Within HSE06 on r²SCAN geometries, Se-doped ZnO (P63mc, 2.78% of O sites substituted, 1.2×10²¹ cm⁻³) (neutral dopants arranged periodically, fixed undoped r2SCAN cell, without spin-orbit interaction) (remark: not checked against measurements) is found to have a zone-folding-corrected conduction-band group velocity relative to the undoped band's, at the Fermi level that one electron per dopant would give of 1.01, a spectral weight of the unfolded conduction band at the level corresponding to one electron per dopant of 95 %, a relative Se weight in conduction-band states at the one-electron-per-dopant filling level of 1.9 % and a projection of the pristine host conduction band onto the atom the dopant replaces, at the Fermi energy assuming one electron per dopant of 1.5 %.